Calculations on a Te atom occupying an I lattice site in LiCuI₂ [I4̄2d] with the study of a defect (r2SCAN, along one configuration coordinate) yield an acceptor emission bandwidth at RT of 0.23 eV.
Calculations on a P atom occupying a S lattice site in LiHgZn₂AlS₅ [P1] with the study of a defect (r2SCAN+rVV10, along one configuration coordinate) yield an acceptor emission bandwidth at RT of 0.37 eV and a total Huang-Rhys (HR) factor of the defect centre of 15.3.
With the study of a defect (r2SCAN+rVV10, along one configuration coordinate), we obtain for an Ag atom occupying a Cd lattice site in Cs₂Mg₂CdS₄ [Ibam] an acceptor emission bandwidth at RT of 0.41 eV and a total Huang-Rhys (HR) factor of the defect centre of 17.6.
Calculations on an As atom occupying a Se lattice site in LiZn₁₀GaGe₈Se₁₆S₁₂ [C2] with the study of a defect (r2SCAN+rVV10, along one configuration coordinate) yield an acceptor emission bandwidth at RT of 0.38 eV and a total Huang-Rhys (HR) factor of the defect centre of 22.9.
Calculations on a P atom occupying a S lattice site in HgZn₂Be₂S₅ [P2₁] with the study of a defect (r2SCAN+rVV10, along one configuration coordinate) yield an acceptor emission bandwidth at RT of 0.37 eV and a total Huang-Rhys (HR) factor of the defect centre of 10.5.
Calculations on a P atom occupying a S lattice site in CdBe₂S₃ [Cmc2₁] with the study of a defect (r2SCAN+rVV10, along one configuration coordinate) yield an acceptor emission bandwidth at RT of 0.38 eV and a total Huang-Rhys (HR) factor of the defect centre of 9.5.
With DFT (r2SCAN), we obtain for a Pb atom occupying a Bi lattice site in CaBi₂O₄ [C2/c] an acceptor emission bandwidth at RT of 0.54 eV.
With the study of a defect (r2SCAN+rVV10, along one configuration coordinate), we obtain for a Ge atom occupying an As lattice site in Be₂AsBr [I4̄2d] an acceptor emission bandwidth at RT of 0.44 eV and a total Huang-Rhys (HR) factor of the defect centre of 10.2.
Calculations on a Ni atom occupying a Cu lattice site in Li₄Ca₂Cu₆As₄S₁₃ [I4̄2m] with the study of a defect (r2SCAN, along one configuration coordinate) yield an acceptor emission bandwidth at RT of 0.36 eV and a total Huang-Rhys (HR) factor of the defect centre of 19.0.
With the study of a defect (r2SCAN, along one configuration coordinate), we obtain for a P atom occupying a S lattice site in wurtz-stannite Li₂CdSiS₄ an acceptor emission bandwidth at RT of 0.46 eV and a total Huang-Rhys (HR) factor of the defect centre of 13.8.
Calculations on B on C's site in MgCN2 [R-3m] with the study of a defect (r2SCAN+rVV10, along one configuration coordinate) yield an acceptor emission bandwidth at RT of 0.59 eV and a total Huang-Rhys (HR) factor of the defect centre of 12.6.
With the study of a defect (r2SCAN, along one configuration coordinate), we obtain for a Co atom occupying a Ni lattice site in KNi₂AlO₆ [Cmcm] an acceptor emission bandwidth at RT of 0.13 eV.
Calculations on S on Cl's site in Cs2HfCl6 [Fm-3m] with the study of a defect (r2SCAN+rVV10, along one configuration coordinate) yield an acceptor emission bandwidth at RT of 0.59 eV and a total Huang-Rhys (HR) factor of the defect centre of 46.9.
With the study of a defect (r2SCAN+rVV10, along one configuration coordinate), we obtain for a P atom occupying a S lattice site in LiHgZn₂BS₅ [P1] an acceptor emission bandwidth at RT of 0.39 eV and a total Huang-Rhys (HR) factor of the defect centre of 11.8.
With DFT (r2SCAN), we obtain for a P atom occupying a S lattice site in La₃CuSiS₇ [P6₃] an acceptor emission bandwidth at RT of 0.42 eV and a total Huang-Rhys (HR) factor of the defect centre of 18.1.
With the study of a defect (r2SCAN+rVV10, along one configuration coordinate), we obtain for Cd on In's site in SrIn2S4 [Fddd] an acceptor emission bandwidth at RT of 0.42 eV and a total Huang-Rhys (HR) factor of the defect centre of 26.0.
With DFT (r2SCAN), we obtain for As on Se's site in Y3CuSiSe7 [P63] an acceptor emission bandwidth at RT of 0.35 eV.
Calculations on a Li atom occupying a Mg lattice site in Mg₄CrN₄Se [I4̄] with r2SCAN+rVV10 yield an acceptor emission bandwidth at RT of 0.44 eV.
With DFT (r2SCAN), we obtain for a P atom occupying a S lattice site in RbGaS₂ [C2/c] an acceptor emission bandwidth at RT of 0.40 eV.